First-principles data

We ran HSE06 on Au at the Hf position (8-fold site) in Hf5Si3 (space group P63/mcm) (1 out of 20) and found that its density of states within about 0.4 eV of the Fermi energy is 0.392 states/eV per atom. We ran HSE06 on neutral H at an interstitial site in Au4Cu (space group C2/m) (supercell size: 30 atoms) and found that its density of states within about 0.4 eV of the Fermi energy is 0.222 states/eV per atom. When Ag at the Pd position in CoPdV2 (space group P4/mmm) (1 out of 8) is calculated with SG4, the density of states within about 0.4 eV of the Fermi energy is 1.101 states/eV per atom. When neutral Ti on the Y site (site 1 of 2) in Ga12TiY3 (space group P4/mmm) (supercell size: 32 atoms) is calculated with SCAN+rVV10, the density of states within about 0.4 eV of the Fermi energy is 0.402 states/eV per atom. We ran BLYP on a neutral vacant Ag site in AgAl5Ni4 (space group P4/mmm) (supercell size: 40 atoms) and found that its density of states within about 0.4 eV of the Fermi energy is 0.361 states/eV per atom. We ran HSE06 on V9Te8 (space group P1) (remark: doubtful: the cells may differ in a second way, such as a distortion that only some of them made, so their differences needn't come from the stated change) and found that its density of states within about 0.4 eV of the Fermi energy is 0.421 states/eV per atom. When Al at the Ge position in GeMgPdPt (space group F-43m) (1 out of 8) is calculated with GAM, the density of states within about 0.4 eV of the Fermi energy is 0.432 states/eV per atom. We ran r2SCAN+SOC on neutral H at an interstitial site in AlPt5 (space group P-62m) (supercell size: 36 atoms) and found that its density of states within about 0.4 eV of the Fermi energy is 0.787 states/eV per atom. We ran BEEF-vdW on FeSi2 (space group P4/mmm) and found that its density of states within about 0.4 eV of the Fermi energy is 0.427 states/eV per atom. When Se at the Te position in IST (space group P-3m1) (1 out of 8) is calculated with r²SCAN, the density of states within about 0.4 eV of the Fermi energy is 0.314 states/eV per atom. When Hf3Se8Ta (space group P-3m1) is calculated with SOGGA11, the density of states within about 0.4 eV of the Fermi energy is 0.239 states/eV per atom. We ran HISS on Ag at the Mo position in dimolybdenum carbide (space group P-31m) (1 out of 18) and found that its density of states within about 0.4 eV of the Fermi energy is 0.395 states/eV per atom. When Pt at the Ni position (site 3 of 5) in Fe3Mn2Ni7 (space group F222) (14.3% Pt doping) is calculated with PBEsol, the density of states within about 0.4 eV of the Fermi energy is 1.127 states/eV per atom, the spin polarisation of the electronic states near the Fermi level is -17.28 %, the M_tot per cell is 18.23 μB and the largest local magnetic moment (spin contribution) is 2.985 μB. When Mn at the Co position (next to 4 Co and 4 Ir) in Co2GaIr (space group F-43m) (25% Mn doping) is calculated with HISS, the density of states within about 0.4 eV of the Fermi energy is 0.254 states/eV per atom, the spin polarisation of the electronic states near the Fermi level is -10.10 %, the M_tot per cell is 9.097 μB and the largest local magnetic moment (spin contribution) is 3.946 μB. When neutral Ta on the Al site in Al2C4Ta5Ti (space group P-3m1) (supercell size: 48 atoms) is calculated with r2SCAN+SOC, the density of states within about 0.4 eV of the Fermi energy is 0.271 states/eV per atom. We ran HSE03 on Y at the La position in In3IrLa3Sn2 (space group P-62m) (16.7% Y doping) and found that its density of states within about 0.4 eV of the Fermi energy is 0.294 states/eV per atom. When a neutral vacant Ta site (8-fold site) in IrTa8 (space group I4/mmm) (supercell size: 27 atoms) is calculated with r2SCAN+SOC, the density of states within about 0.4 eV of the Fermi energy is 0.897 states/eV per atom. We ran r²SCAN on a neutral Pt-on-Sn antisite in LuPtSn (space group P31m) (27-atom cell) and found that its density of states within about 0.4 eV of the Fermi energy is 0.435 states/eV per atom. We ran MS-PBEl on Pb at the Si position in D88 Si3Zr5 (16.7% Pb doping) and found that its density of states within about 0.4 eV of the Fermi energy is 0.528 states/eV per atom. We ran PBEsol on Ge3Si3Ta2W (space group C2) and found that its density of states within about 0.4 eV of the Fermi energy is 0.306 states/eV per atom. We ran HSE12s on a neutral Ga interstitial in Hf10Ga6C (space group P-31m) (34-atom cell) and found that its density of states within about 0.4 eV of the Fermi energy is 0.535 states/eV per atom. We ran PBEsol on Mo5Ta11 (space group Pm) and found that its density of states within about 0.4 eV of the Fermi energy is 0.994 states/eV per atom. We ran PBEsol on a nanosheet of ordered HfVS2Te0.5Se1.5 and found that its density of states within about 0.4 eV of the Fermi energy is 0.536 states/eV per atom, its spin polarisation of the electronic states near the Fermi level is 58.58 %, its largest local magnetic moment (spin contribution) is 1.068 μB and its enthalpy of mixing from the two-dimensional end members HfVS2Te2 and HfVS2Se2 of the same structure type is -3.080 meV/atom. We ran HISS on neutral H at an interstitial site in Ag7Ca3Pd2 (space group C2/m) (supercell size: 36 atoms) and found that its density of states within about 0.4 eV of the Fermi energy is 0.304 states/eV per atom.